First-principles data

| formula | symmetry | case | method | remark | result |
|---|---|---|---|---|---|
| In7P5As2 | C2, monoclinic | C2 configuration, 48% heteroatomic pairs | DFT (r2SCAN) | - | direction-averaged hole mass m_h (harmonic mean) 0.129 mₑ |
| HfSn3S8 | R-3m | +1.5% biaxial strain in the (0001) plane | DFT (PBEsol) | doubtful | direction-averaged hole mass m_h (harmonic mean) 0.496 mₑ |
| KCsTeCl6 | F-43m, cubic | +3% equibiaxial strain in (111) | DFT (PBE) | - | direction-averaged hole mass m_h (harmonic mean) 2.574 mₑ; energy relative to the unstrained structure 1.017 meV per atom; average in-plane normal stress (+ tensile, − compressive) 0.412 GPa |
| Al4InSb5 | R3m, rhombohedral | 1 GPa | r²SCAN+rVV10 | - | direction-averaged hole mass m_h (harmonic mean) 0.209 mₑ |